DFT results

## an isolated pair of neutral V and Ga atoms, lowest electronic state found, relative to the separate atoms
scalar-relativistic r2SCAN results
remark: not checked against measurements
interaction energy (0.25 Å apart): 7731.8 eV
interaction energy (0.3 Å apart): 5007.4 eV
interaction energy (0.35 Å apart): 3430.0 eV
interaction energy (0.4 Å apart): 2443.8 eV
interaction energy (0.45 Å apart): 1700.6 eV
interaction energy (0.5 Å apart): 1199.9 eV

## neutral Al atom interacting with a neutral Sr atom in vacuum, lowest state found, referenced to the free atoms
scalar-relativistic Hartree-Fock results
remark: not checked against measurements
interaction energy (1.1 Å apart): 78.68 eV
interaction energy (1.2 Å apart): 55.61 eV
interaction energy (1.3 Å apart): 39.17 eV
interaction energy (1.4 Å apart): 27.83 eV
interaction energy (1.5 Å apart): 20.05 eV
interaction energy (1.6 Å apart): 14.68 eV